Calculated properties

Calculations on loss of CO from gas-phase Ru(C₄H₆)(CO)₂⁺ to form Ru(C₄H₆)(CO)⁺ (ligand: butadiene) with ωB97M-V//ωB97X-D3(BJ) (remark: not checked against measurements; far from the other functionals) yield a reaction energy for dissociation at 0 K of 1.66 eV. Calculations on the gas-phase dissociation Cu(acac)(NH3)⁺ → Cu(acac)⁺ + NH3 (acac: acetylacetonato) with ωB97M-V//ωB97X-D3(BJ) (remark: not checked against measurements; the double hybrid and the other functionals disagree) yield a reaction energy for dissociation at 0 K of 2.31 eV. Calculations on the gas-phase dissociation Ru(Me-amd)⁻ → Ru⁻ + Me-amd (Me-amd: N,N'-dimethylacetamidinato) with ωB97M-V//ωB97X-D3(BJ) (remark: not checked against measurements; an atom's spin-orbit lowering may be too small) yield a reaction energy for dissociation at 0 K of 2.48 eV. With ωB97M-V//ωB97X-D3(BJ), we obtain for the gas-phase unimolecular decomposition of the SiH₂Br cation to SiHBr + H⁺ (remark: not checked against measurements) a reaction energy for dissociation at 0 K of 8.14 eV. With ωB97M-V//ωB97X-D3(BJ), we obtain for the gas-phase unimolecular decomposition of the LuH₂ cation to LuH + H⁺ (remark: not checked against measurements) a reaction energy for dissociation at 0 K of 9.27 eV. Calculations on the splitting of ReO₂(OH)⁺ in vacuum into neutral ReO₂ and the OH cation with ωB97M-V//ωB97X-D3(BJ) (remark: not checked against measurements) yield a reaction energy for dissociation at 0 K of 8.64 eV. With ωB97M-V//ωB97X-D3(BJ), we obtain for the gas-phase dissociation [(CuBr)2]⁺ → CuBr⁺ + CuBr (remark: not checked against measurements) a reaction energy for dissociation at 0 K of 2.83 eV. Calculations on the splitting of B(GeH₃)Cl₂⁺ in vacuum into neutral BCl₂ and the GeH₃ cation with ωB97M-V//ωB97X-D3(BJ) (remark: not checked against measurements) yield a reaction energy for dissociation at 0 K of 1.87 eV. Calculations on the gas-phase dissociation Sn(O)Me⁻ → SnO + CH3⁻ with ωB97M-V//ωB97X-D3(BJ) (remark: not checked against measurements) yield a reaction energy for dissociation at 0 K of 2.81 eV. With ωB97M-V//ωB97X-D3(BJ), we obtain for the gas-phase dissociation Ru(C4H6)(CO)⁺ → Ru(C4H6)⁺ + CO (ligand: butadiene) (remark: not checked against measurements) a reaction energy for dissociation at 0 K of 1.47 eV. With ωB97M-V//ωB97X-D3(BJ), we obtain for the gas-phase reaction IrF(CO)⁻ → Ir(CO)⁻ + F (remark: not checked against measurements; unsure, as CCSD(T) disagrees; includes a large, rough spin-orbit shift) a reaction energy for dissociation at 0 K of 6.30 eV. Calculations on the unimolecular decomposition of the free MoBr₄ cation to Br + MoBr₃⁺ with ωB97M-V//ωB97X-D3(BJ) (remark: not checked against measurements) yield a reaction energy for dissociation at 0 K of 2.85 eV. Calculations on the gas-phase reaction MoH₂Cl₂⁻ → MoHCl₂⁻ + H with ωB97M-V//ωB97X-D3(BJ) (remark: not checked against measurements) yield a reaction energy for dissociation at 0 K of 2.49 eV. With ωB97M-V//ωB97X-D3(BJ), we obtain for the gas-phase reaction MoO₂I₂⁻ → MoOI₂⁻ + O (remark: not checked against measurements; unsure, as CCSD(T) disagrees) a reaction energy for dissociation at 0 K of 6.27 eV. With ωB97M-V//ωB97X-D3(BJ), we obtain for the gas-phase dissociation Cu(CO)2⁺ → Cu(CO) + CO⁺ (remark: not checked against measurements) a reaction energy for dissociation at 0 K of 9.39 eV. Calculations on the unimolecular decomposition of the free POCl cation to O + PCl⁺ with ωB97M-V//ωB97X-D3(BJ) (remark: not checked against measurements) yield a reaction energy for dissociation at 0 K of 4.62 eV. Calculations on SiH₃(OAc)⁻(g) → SiH₃(g) + OAc⁻(g) with ωB97M-V//ωB97X-D3(BJ) (remark: not checked against measurements; the ion is at best metastable) yield a reaction energy for dissociation at 0 K of 1.16 eV. Calculations on the unimolecular decomposition of the free AlH(NH₂) cation to H + Al(NH₂)⁺ with ωB97M-V//ωB97X-D3(BJ) (remark: not checked against measurements) yield a reaction energy for dissociation at 0 K of 3.38 eV. Calculations on the gas-phase dissociation CoCp(CO)(PH3)⁺ → CoCp(CO) + PH3⁺ with ωB97M-V//ωB97X-D3(BJ) (remark: not checked against measurements; the double hybrid and the other functionals disagree) yield a reaction energy for dissociation at 0 K of 4.43 eV. Calculations on the gas-phase dissociation InHEt2⁺ → InHEt + C2H5⁺ with ωB97M-V//ωB97X-D3(BJ) (remark: not checked against measurements) yield a reaction energy for dissociation at 0 K of 2.69 eV. With ωB97M-V//ωB97X-D3(BJ), we obtain for SnF(OH)₃⁻(g) → Sn(OH)₃(g) + F⁻(g) (remark: not checked against measurements) a reaction energy for dissociation at 0 K of 2.85 eV. With ωB97M-V//ωB97X-D3(BJ), we obtain for the gas-phase dissociation Cr(acac)3⁺ → Cr(acac)2 + acac⁺ (rearranged) (acac: acetylacetonato) (remark: not checked against measurements; a ground state's spin is unsure; spin-contaminated) a reaction energy for dissociation at 0 K of 4.03 eV. Calculations on GaCl(OH)⁻(g) → GaCl(g) + OH⁻(g) with ωB97M-V//ωB97X-D3(BJ) (remark: not checked against measurements) yield a reaction energy for dissociation at 0 K of 2.99 eV. Calculations on the gas-phase dissociation Rh(C5Me5)(CO)2⁻ → Rh(CO)2 + C5Me5⁻ with ωB97M-V//ωB97X-D3(BJ) (remark: not checked against measurements) yield a reaction energy for dissociation at 0 K of 2.67 eV.